{"formula": "monoclinic BiTeSe4 (20-1) surface", "sg": "P2/m", "xc": "optB86b-vdW", "surface energy [J/m^2]": 0.29}
{"formula": "MgPd2Al", "sg": "Fm-3m", "case": "(111) surface", "xc": "DFT-r2SCAN", "surface energy [J/m^2]": 1.47}
{"formula": "Li2Mo3Se4", "sg": "R-3", "case": "(02-21) surface", "xc": "DFT-r2SCAN", "surface energy [J/m^2]": 0.54}
{"formula": "triclinic FeO (121) surface", "sg": "P-1", "xc": "r²SCAN+U+rVV10", "surface energy [J/m^2]": 1.01}
{"formula": "monoclinic CuScS2 (103) surface", "sg": "C2/m", "xc": "DFT-r2SCAN", "surface energy [J/m^2]": 0.46}
{"formula": "tetradymite-type Sb2Te2Se (0001) surface", "xc": "r²SCAN+rVV10", "surface energy [J/m^2]": 0.16}
{"formula": "orthorhombic Mg3ZnO4 (201) surface", "sg": "Cmmm", "xc": "DFT-r2SCAN", "surface energy [J/m^2]": 1.02}
{"formula": "monoclinic Na2CrO3 (010) surface", "sg": "Cc", "xc": "DFT-r2SCAN", "surface energy [J/m^2]": 0.96}